With DFT (r2SCAN), we obtain for a-Ni–Ta–B (82 at.% Ni, 10 at.% Ta and 8 at.% B) (remark: a learned potential made the glass) a ρ of 10.20 g/cm3, a CN_avg of 12.0, an average bond length d_avg of 2.474 Å and a formation energy per atom (E_form) of -0.0560 eV/atom.